{"compound": "(112)-oriented CaPtCu surface", "space_group": "Pnma", "method": "r2SCAN+rVV10", "surface energy [J/m²]": 1.30}
{"compound": "(331)-oriented double perovskite Ba2ZnMoO6 surface", "method": "r2SCAN", "remark": "may be polar", "surface energy [J/m²]": 1.03}
{"compound": "(10-13)-oriented Ta2Mo3Si surface", "space_group": "P6_3/mmc", "method": "r2SCAN+rVV10", "surface energy [J/m²]": 3.19}
{"compound": "(20-23)-oriented α-Hf surface", "method": "r2SCAN+rVV10", "surface energy [J/m²]": 2.29}
{"compound": "(100)-oriented rocksalt NaBr surface", "space_group": "Fm-3m", "method": "r2SCAN+rVV10", "surface energy [J/m²]": 0.24, "experiment": "NaBr (Fm-3m): surface energy = 0.178 J/m² ((001) face, extrapolated to 0 K, cleavage or contact angle)"}
{"compound": "(11-23)-oriented YBiO3 surface", "space_group": "R3c", "method": "r2SCAN", "remark": "perhaps lowered by a distortion", "surface energy [J/m²]": 0.94}
{"compound": "(112)-oriented SrAg9Zn2 surface", "space_group": "I4_1/amd", "method": "PBEsol", "surface energy [J/m²]": 1.03}
{"compound": "Ni3O(OH)4", "space_group": "P-3m1", "system": "(10-13) surface", "method": "r2SCAN+U+rVV10", "surface energy [J/m²]": 0.90}